Simulation summary

We ran a learned potential (on structures that it relaxed and DFT didn't) on Ba3MnNb2O9 in P-3m1 (ion: H, by: interstitial, directions: 1) and found that its migration barrier for interstitial H along the easiest path, by a learned potential is 0.638 eV.

When ZrLi2N2 in P-3m1, trigonal is calculated with HSE06, the calculated band gap is 2.77 eV.

When HfSnO4 in Cmmm is calculated with HSE06, the calculated least direct gap is 4.15 eV, the calculated band gap with spin-orbit coupling is 4.16 eV, the density is 8.11 g/cm³ and the energy above competing phases is 23 meV/atom.

We ran the study of a defect (r2SCAN, against HSE06's band edges) on Ag at an interstitial site (Ag_i) in Al2CTe in I-42d, tetragonal and found that its defect's formation energy in mid-gap, under the growth that favours it is 2.51 eV and its interstitial's formation energy in mid-gap, from its element is 2.51 eV.

When a (0 1 0)-oriented Mo3ScZnO8 surface in Cc, monoclinic is calculated with r2SCAN+U, the adsorption energy of H on an anion is -0.61 eV.

We ran r²SCAN on Ag4Pd3 in R-3m, rhombohedral and found that its density is 11.04 g/cm³, its energy above competing phases is 6 meV/atom, its cohesive energy is 3.46 eV/atom and its states at Fermi level is 0.43 per eV per atom.

We ran r2SCAN, against HSE06's band edges on In on the Si site (In_Si) in β-Si3N4 in P63/m, hexagonal and found that its defect's acceptor level, above the valence-band top is 1.05 eV, its defect's deepest level, from the nearer band edge is 1.05 eV, its peak of the defect's emission is 3.94 eV and its defect's classical barrier to capture is 5.00 eV.

We ran r2SCAN+rVV10 on Ge4TeSe3 in R3m, rhombohedral and found that its volume is 24.4 Å³ per atom.

We ran r²SCAN on Gd4Si2O7Se3 in I41/amd (remark: the magnetic order is undecided) and found that its largest atomic moment is 6.91 μB, its magnetisation is 0.00 T and its lead of parallel spins over the best other order is -3 meV per magnetic atom.

When MnZnSiO4 in R-3, rhombohedral is calculated with r2SCAN+U, the magnetic moment is 0.00 μB per atom.

When GeS in Cmcm, orthorhombic is calculated with HSE06, the calculated band gap is 0.37 eV. Experimentally, GeS (orthorhombic, Pnma) has a band gap of 1.8 eV.

When Ga3CuAs2Te2 in P-4m2, tetragonal is calculated with r²SCAN, the calculated least direct gap is 0.34 eV.

When BaSrZrNbO6 in P4mm is calculated with r²SCAN, the volume is 14.0 Å³ per atom.

We ran r²SCAN on a neutral vacant Ni site (Va_Ni) in IrNi3Ho2 in R-3m, rhombohedral (Ni-rich) and found that its formation energy is 2.03 eV.

When Hf3ScN4 in C2/m, monoclinic is calculated with r²SCAN, the magnetic moment is 0.00 μB per atom.

When Zn8Ta7SbO28 in Cm is calculated with r2SCANh, the magnetic moment is 0.00 μB per atom.

We ran r²SCAN on Zr3GeN2 in P63/mmc and found that its density is 7.14 g/cm³, its energy above competing phases is 102 meV/atom, its cohesive energy is 6.57 eV/atom and its states at Fermi level is 0.31 per eV per atom.

We ran r²SCAN on Ti5ON4 in Immm, orthorhombic and found that its volume is 9.5 Å³ per atom.

When a (0 1 0)-oriented WNb surface in Cmmm, orthorhombic is calculated with the study of adsorption in BEEF-vdW (on RPBE's structures), the spread of the adsorption energy of O over BEEF-vdW's ensemble is 0.19 eV, the spread of the adsorption energy of N over BEEF-vdW's ensemble is 0.14 eV and the spread of the adsorption energy of N less that of O over BEEF-vdW's ensemble is 0.20 eV.

When SrS2C2N2 in C2/c, monoclinic is calculated with r²SCAN, the bulk modulus is 27 GPa.

We ran r²SCAN on VTi3C2 in Imma, orthorhombic and found that its shear modulus is 124 GPa and its Young's modulus is 307 GPa.

We ran the study of doping limits (r2SCAN+rVV10, against HSE06's band edges) on C6H4SBr2 in P21/c, monoclinic and found that its p-type doping limit above the valence-band top is -0.20 eV and its n-type doping limit below the conduction-band bottom is 2.40 eV.

We ran r2SCAN+rVV10 on a (0 0 1)-oriented CuGd2RbTe4 surface in Cmcm, orthorhombic and found that its surface energy is 0.46 J/m².

We ran r²SCAN on Pt2Mg13 in P-1, triclinic and found that its volume is 21.0 Å³ per atom.